Computed values

shorted parallel-plate capacitor made of (0001)-oriented WZ Al$_{0.67}$Sc$_{0.33}$N and (111)-oriented, silicon-terminated NiSi$_2$ electrodes, 8 cation planes thick, ordered alloy with zigzag chains of the rarer cation, fluorite-type NiSi2 strained to fit the film, abrupt single-domain model, at the interface that the polarization points toward; r2SCAN+rVV10 (remark: not checked against measurements); N$_{contacts}$/A for Sc(film)–Ni(electrode): 1.2 per nm²; minimum distance between Sc in the film and Ni in the electrode: 2.94 angstrom; mean interfacial bond length between film Sc and electrode Ni: 2.94 angstrom